Computed values

When a neutral Ge vacancy (next to 3 Ge and 1 Sn) in SnGe3 [R3m] (28-atom cell) is calculated with PBE+D3(BJ), the near-Fermi-level density of states (DOS, window half-width ≈ 0.4 eV) is 0.248 states/eV per atom.
We ran DFT (LDA) on intermetallic Ni₆Cu₂AgIn₃ [P-6m2, hexagonal] and found that its near-Fermi-level density of states (DOS, window half-width ≈ 0.4 eV) is 0.733 states/eV per atom.
We ran optB88-vdW on Li2In5Ag [I4/mmm] and found that its near-Fermi-level density of states (DOS, window half-width ≈ 0.4 eV) is 0.354 states/eV per atom.
When substitutional Cd on the Au site (CdAu) in strontium gold silicide (SrAuSi₃) [I4mm, tetragonal] (at a (001) biaxial strain of +0.75% (ordered structure's axes), site fraction 1/9) is calculated with optB86b-vdW, the near-Fermi-level density of states (DOS, window half-width ≈ 0.4 eV) is 0.249 states/eV per atom.
When substitutional Ge on the Si site (GeSi) (8-fold site) in barium indium silicide (BaIn₄Si₃) [P4/mmm, tetragonal] (16.7% Ge-doped) is calculated with DFT-PBE, the near-Fermi-level density of states (DOS, window half-width ≈ 0.4 eV) is 0.485 states/eV per atom.
When a neutral Li interstitial in beta-LiAl [Fd-3m] (32-atom cell) is calculated with optB88-vdW, the near-Fermi-level density of states (DOS, window half-width ≈ 0.4 eV) is 0.208 states/eV per atom.
When substitutional Sb on the Se site (SbSe) in iron selenide (FeSe) [P4/nmm, tetragonal] (6.25% Sb-doped) is calculated with DFT (LDA) (remark: doubtful), the near-Fermi-level density of states (DOS, window half-width ≈ 0.4 eV) is 0.861 states/eV per atom.
When substitutional Ti on the Hf site (TiHf) (next to 2 C and 4 N) in Hf₄CN₃ [Cmmm, orthorhombic] (1 out of 16) is calculated with DFT-r2SCAN, the near-Fermi-level density of states (DOS, window half-width ≈ 0.4 eV) is 0.255 states/eV per atom.